Mn₂PbCl₆ [P3̄1m, No. 162], (112̄0)-oriented surface, 6.4 Å film / PBEsol / ionization potential (IP) 5.97 eV
Mn2PdAu3 [Cmmm] / PBEsol / density of electronic states g(E) within roughly 0.4 eV on either side of the Fermi level 0.518 states/eV per atom / largest atomic spin magnetic moment 3.979 μB
Rh₅Ge₃ [Pbam, No. 55] / HSE06 (remark: doubtful: it includes the strain energy of another functional's geometry) / E_f -0.68 eV atom⁻¹
Ga₃AgAs₂Se₂ [P4̄m2, No. 115], Ca_Ag, 1 in 4 / HSE06 (remark: doubtful: it includes the strain energy of another functional's geometry) / energy of substitution -1.96 eV
HfZrTi2Si8 [Pmm2], Nb substituting for Zr, 1 in 4 / r2SCAN / density of electronic states g(E) within roughly 0.4 eV on either side of the Fermi level 0.277 states/eV per atom
SnGe₁₁ [Pm, No. 6], Sb_Ge (site 1 of 11), 1 in 44 / GFN1-xTB (tight binding) / density of electronic states g(E) within roughly 0.4 eV on either side of the Fermi level 0.159 states/eV per atom
SrAs [P6̄m2, No. 187], (112̄0)-oriented surface, 14.4 Å film / optB88-vdW (remark: doubtful: it includes the strain energy of another functional's geometry) / specific surface energy 0.93 J m-2
ordered Sr₀.₅Ca₀.₅Ag, (110)-oriented film, about 11 Å thick / r2SCAN / theoretical band gap 0.00 eV
Cu₂NiCo₂ [R3̄m, No. 166] / PBEsol / magnetic moment 0.78 μB/atom
Pt₃SSe₃Te₂ [Cm, No. 8], Bi_Te (site 2 of 2), 1 in 12 / r²SCAN+D3(BJ) / density of electronic states g(E) within roughly 0.4 eV on either side of the Fermi level 0.209 states/eV per atom
ordered W₀.₅Mo₀.₅Te₀.₅SSe₀.₅, atomically thin sheet / LDA (VWN) (remark: doubtful: it includes the strain energy of another functional's geometry) / mixing enthalpy ΔH_mix with respect to WMoS₃Se and WMoTe₃Se in the same 2D structure 26.96 meV/atom
PtFeHf₄ [P4/mcc, No. 124], (101)-oriented surface, 8.3 Å film / r²SCAN+rVV10 / density of electronic states g(E) within roughly 0.2 eV on either side of the Fermi level 0.982 states/eV per atom